Simulation summary

amorphous-phase InGaZnO4, O atom (neighbours Ga at 1.87 Å (which has 4 O), Zn at 1.97 Å (4 O), Zn at 2.04 Å (4 O), Zn at 2.16 Å (3 O); 2.62 Å from the defect) at an O vacancy holding two H (charge 0; as two H on metals; the missing O was bonded to 3 In and 1 Zn; nearest metals In at 1.8 Å, Zn at 2.0 Å, In at 2.2 Å, In at 2.6 Å and Ga at 3.5 Å) / LAK on r2SCAN geometries (remark: such values missed their lab check; a learned potential made the glass; includes a lasting rearrangement of the glass) / C_Q(¹⁷O): -2.98 MHz / ηQ: 0.81
vitreous SiO2, reaction Si-O + CH3OH → Si-OCH3 + H-O of one molecule with one Si-O bond, at one 1.62 Å bond picked as typical, with the attacked Si bonded to 4 O, and the leaving O to 2 Si at an angle of 142° to the bond / r2SCAN on r2SCAN+rVV10 geometries (remark: the same calculation in r2SCAN+rVV10 missed its lab check on reaction energies; a learned potential made the glass) / overall reaction energy from the free gas molecule and guest-free glass to the product (negative if downhill): 0.92 eV
clean Ru(0001) surface, reaction Ta(NMe2)5 → C10H29N5Ta* + H* (by C-H scission; Ta(NMe2)5 = pentakis(dimethylamido)tantalum) at a full inhibitor layer of (dimethylamino)trimethylsilane (bound by SiMe3(NMe2) → SiC5H14N* + ½ H2; 1.9 per nm²), less one molecule per cell,, 1.57 nm² cell, gas at 10 Pa / transition-state theory on optB88-vdW//r2SCAN+rVV10 (remark: not checked against measurements; assumes that the H is carried off; with estimated vibrations) / log₁₀ of the net reaction rate per surface site (s⁻¹) at 150 °C, side reactions ignored: 3.5 / log₁₀ of the net reaction rate per surface site (s⁻¹) at 250 °C, side reactions ignored: 3.0 / log₁₀ of the net reaction rate per surface site (s⁻¹) at 350 °C, side reactions ignored: 1.6